Calculations on V2RhIr (space group Amm2) with DFT (r2SCAN) yield a log moment slope with log volume of 19.4 and a hydrostatic bulk modulus of 250 GPa.
With DFT (r2SCAN), we obtain for Fe3GeN (space group Cmcm) a log moment slope with log volume of 1.37 and a hydrostatic bulk modulus of 103 GPa.
With DFT (r2SCAN), we obtain for Co4RhPd (space group F-43m) a log moment slope with log volume of 0.35 and a hydrostatic bulk modulus of 212 GPa.
Calculations on GdMn4Al8 (space group I4/mmm) with DFT (r2SCAN) yield a log moment slope with log volume of 0.80 and a hydrostatic bulk modulus of 96.5 GPa.